First-principles data

| crystal | space group | system | functional | remark | surface energy [J m⁻²] |
|---|---|---|---|---|---|
| CuSnSbSe<sub>3</sub> | P2<sub>1</sub>/m, No. 11 | (010) face, thickness t = 8.0 Å | r²SCAN | doubtful: it includes the strain energy of another functional's geometry | 0.2 |